Simulation summary

* MgZrIrAl (#216), (110) surface, 11.3 Å thick film: vdW-DF3-opt1 (remark: doubtful: it includes the strain energy of another functional's geometry) surface energy 1.76 J/m²
* HfW2TiO8 (#71): BEEF-vdW density of states within about 0.4 eV of the Fermi level 0.352 states/eV per atom